DFT results

According to hybrid DFT (HSE06), Gd substituting for Mo in γ-MoC in P-6m2 (1 in 18) has an electronic density of states near the Fermi level (within about 0.4 eV) of 0.241 states/eV per atom, a DOS spin polarization near E<sub>F</sub> of -5.50 %, a total spin moment per cell of 8.208 Bohr magnetons and a maximum spin magnetic moment on a single atom of 6.984 Bohr magnetons.
According to DFT (r2SCAN), a sheet of Mo2S2SeTe in Cm (1 layer) (remark: doubtful: it includes the strain energy of another functional's geometry) has a formation energy from the elements of -0.7 eV per atom.
At the hybrid DFT (HSE06) level, the (11-20) surface of In3Se in R-3m (9.8 Å film) (remark: doubtful: it includes the strain energy of another functional's geometry) shows a surface energy γ of 0.3 J m⁻².
According to SOGGA, Fe6Co5Ni in P-3m1 has a net magnetization of 2.1 μB/atom.
According to hybrid DFT (HSE06), Cu substituting for Cd in Mg3CdSe4 in P-43m (1 in 8) (remark: doubtful: it includes the strain energy of another functional's geometry) has a substitutional energy of 1.9 eV.
At the DFT-PBEsol level, S substituting for O (4-fold site) in BaCoSe2O8 in R-3 (1 in 24) shows a substitutional energy of 2.5 eV.
At the r2SCAN+rVV10 level, CsH<sub>2</sub>I in Pmmn, no. 59 shows a median optical transition energy E<sub>med</sub> of 7.952 eV.
At the DFT-PBEsol level, the (010) surface plane of InPd<sub>4</sub>Sb<sub>3</sub> in Imm2, no. 44 (5.6 Å thick film) (remark: doubtful) shows an electronic density of states near the Fermi level (within about 0.2 eV) of 0.891 states/eV per atom.